| Formula | Space group | Theory | Net magnetic moment [μB/atom] |
|---|---|---|---|
| potassium auride | P6₃/mmc | BEEF-vdW | 0.0 |
| K₃SbS₂F₄ | P1 | r²SCAN | 0.0 |